First-principles data

PET-OMat-S (machine-learned potential) gives the (010) surface of In2AlP2Sb in Imm2 (6.3 Å film) a surface energy of 0.58 J/m².

r2SCAN meta-GGA predicts that the (1 1 0) Li₂GaPTe surface in P4/mmm (10.2 Å thick) has a work function of 4.72 eV.

DFT-LDA predicts that BaCuZnAs2 in I-4m2 has a density of states within about 0.4 eV of the Fermi level of 0.399 states/eV per atom.

PBE+rVV10L predicts that the (0 1 0) Mo₂AsP surface in Pmc2₁ (19.2 Å thick) has a density of states within about 0.2 eV of the Fermi level of 0.645 states/eV per atom.

DFT (PBE) gives NbWTe₄ in P-6m2 a density of states within about 0.4 eV of the Fermi level of 0.459 states/eV per atom.

SevenNet-0 (machine-learned potential) predicts that MnFe5 in C2/m has a bulk modulus of 77 GPa.

BLYP gives the (10-10) CoAg surface in R-3m (5.4 Å thick) a magnetic moment of 0.87 μB per atom.

DFT-LDA gives a neutral S-site vacancy (V_{S}) in CsLiSO₄ in P6₃ (28 atoms/cell) a net spin moment of the cell of 6 μB and a largest spin moment on one atom of 1.450 μB.